{"formula": "Ag7Al", "sg": "P4/mmm, #123", "case": "neutral V_Ag defect (site 3 of 4), 32-atom cell", "xc": "r2SCAN", "average outward movement of the atoms coordinating the defect site [Å]": -0.037, "largest host-atom relaxation distance [Å]": 0.050}